First-principles data

vacancy-ordered double perovskite cesium hexachlorostannate(110) slab, terminated by 2 Cl over Cs₂SnCl₂ by r2SCAN+rVV10 => filled surface-state position with respect to the VB maximum 0.18 eV, direction-averaged surface stress (tensile positive) 0.0 N/m
GaRuSbO6 in P42nm, (100) surface, ending in 3 O over GaRuSb by r2SCAN meta-GGA => filled surface-state position with respect to the VB maximum 0.20 eV, direction-averaged surface stress (tensile positive) 1.4 N/m
aluminium cyclohexaphosphate (aluminum metaphosphate), (011) slab, terminated by AlO₃ over P by r2SCAN meta-GGA => filled surface-state position with respect to the VB maximum 1.98 eV, E_CBM − E_SS (lowest unoccupied surface state) 2.17 eV, direction-averaged surface stress (tensile positive) 1.0 N/m
strontium hexafluorozirconate (SrZrF₆) in Cmme, orthorhombic, (110) slab, terminated by F over F and F by r2SCAN meta-GGA => filled surface-state position with respect to the VB maximum 0.37 eV, direction-averaged surface stress (tensile positive) 2.1 N/m
La3NbO7 in C2221, (011) surface, ending in O over O and O by r2SCAN meta-GGA => filled surface-state position with respect to the VB maximum 0.19 eV, direction-averaged surface stress (tensile positive) 1.4 N/m
KNaThF6 in P-3, (01-11) surface, ending in F over KF2 by r2SCAN meta-GGA => filled surface-state position with respect to the VB maximum 0.40 eV, direction-averaged surface stress (tensile positive) 0.1 N/m
SnS2 in Fd-3m, (100) surface, ending in SnS2 over SnS2 by r2SCAN meta-GGA => filled surface-state position with respect to the VB maximum 0.56 eV, direction-averaged surface stress (tensile positive) 0.7 N/m
BaFeKO₃(001) slab in Cmce, orthorhombic, terminated by O over Ba by r2SCAN+U => filled surface-state position with respect to the VB maximum 0.23 eV, direction-averaged surface stress (tensile positive) 1.1 N/m